Computed values

Task: estimate the PET-MAD-S 1.6 (machine-learned potential) result for Ir substituting for Rh in RhSn₂ [I4/mcm, no. 140] (sublattice concentration 1/8).
Answer: substitution energy 0.52 eV

Q: What does vdW-DF2 give for Cl substituting for S (next to 3 Ti) in TiPtS₄ [P3̄m1, no. 164] (sublattice concentration 1/16) (remark: doubtful: it includes the strain energy of another functional's geometry)?
A: The substitution energy is -0.65 eV.

Q: What does PBEsol give for B substituting for Ga in In₃Ga₂AlSb₆ [P4̄m2, no. 115] (sublattice concentration 1/4)?
A: The substitution energy is 1.93 eV.

Task: estimate the r²SCAN result for Zn substituting for Ni in Y2NiGe3 [P6/mmm] (1 in 4) (remark: doubtful).
Answer: substitution energy 1.15 eV

Q: What does PBEsol give for Pd substituting for Ta in wolframite-type indium tantalate (sublattice concentration 1/4)?
A: The substitution energy is 10.40 eV.

Q: What does r²SCAN+rVV10 give for Ni substituting for Au in NaAuO₂ (sodium aurate) [Cmcm, no. 63] (sublattice concentration 1/8)?
A: The substitution energy is -1.71 eV.

Q: What does PET-OMAD-S (machine-learned potential) give for Si substituting for Al (site 2 of 2) in In₂AlP₃ [Pm, no. 6] (sublattice concentration 1/4)?
A: The substitution energy is 1.06 eV.

Task: estimate the LDA result for Bi substituting for Sn in Ca₆SnO₈ [Fm3̄m, no. 225] (sublattice concentration 1/4) (remark: doubtful: it includes the strain energy of another functional's geometry).
Answer: substitution energy 2.87 eV

Q: What does r²SCAN give for Au substituting for Co in A15 V₃Co (sublattice concentration 1/8)?
A: The substitution energy is 0.58 eV.

Q: What does PBEsol give for Sn substituting for In (site 2 of 4) in In₄Ga₂AsSb₅ [P3m1, no. 156] (sublattice concentration 1/12) (remark: doubtful)?
A: The substitution energy is 0.45 eV.

Task: estimate the r²SCAN result for As substituting for Ge (site 8 of 9) in Ge9Si7 [Cm] (1 in 18).
Answer: substitution energy 0.62 eV

Task: estimate the HSE06 result for Mg substituting for Al (site 6 of 6) in Ga₂Al₆N₇P [P3m1, no. 156] (sublattice concentration 1/18) (remark: doubtful: it includes the strain energy of another functional's geometry).
Answer: substitution energy 0.16 eV